Computed values

Compound, Space group, Case, Theory, "Distance from the Sr atom to its nearest neighbour, S (charge +1) [Å]", Displacement of the Sr atom from the lattice site (charge +1) [Å], "Distance from the Sr atom to its nearest neighbour, S (charge -1) [Å]", Displacement of the Sr atom from the lattice site (charge -1) [Å]
stibnite Sb2S3, Pnma, "Sr on Sb's site, on the 4c site with 6 S neighbours at a mean 2.84 Å", HSE06 hybrid DFT, 2.92, 0.76, 2.97, 0.52